DFT results

LaPO4 (I41/a, no. 88) by DFT-r2SCAN -> density 5.23 g/cm3, cohesive energy 6.35 eV/atom; vs measured: LaPO4 (monazite, P21/c): density 5.08 g/cm³ (calculated from cell)
Cs2VOCl5 (I4mm) by DFT-r2SCAN -> density 3.20 g/cm3, decomposition energy ΔEd (compound minus competing phases) -20 meV/atom, cohesive energy 3.68 eV/atom